Computed values

Calculations on LaI2Cl in Cmcm with r2SCAN+rVV10 yield a magnitude of the I quadrupole coupling constant of 126 MHz, a frequency of the uppermost I NQR line of 33.8 MHz, a principal component of the electric field gradient at the chlorine site of -5.43 ×10²¹ V/m², an EFG asymmetry (Cl) of 0.25, a magnitude of the Cl quadrupole coupling constant of 10.7 MHz and a frequency of the uppermost Cl NQR line of 5.42 MHz. With DFT (r2SCAN), we obtain for AgCrSnSe$_{2}$S$_{2}$ in Imm2 a CBM effective mass of 0.30 m₀. With DFT (r2SCAN), we obtain for ZrMoZn$_{4}$ in F$\bar{4}$3m a density of states at the Fermi level of 0.38 per eV per atom. With r2SCAN+rVV10 shifted to the HSE06 gap, we obtain for Cs$_{3}$Ho$_{2}$Br$_{9}$ in R$\bar{3}$c (remark: 4f levels left out) a threshold energy for direct absorption of 1 per micrometer of 5.42 eV, a calculated absorption onset energy minus bandgap of 0.22 eV, a threshold energy for direct absorption of 10 per micrometer of 5.50 eV, an optical absorption coefficient for vertical transitions at a wavelength of 589 nm of 0.00 per μm and a limiting efficiency of a 0.5-micrometre-thick solar cell based on the direct absorption spectrum of 0.0 %.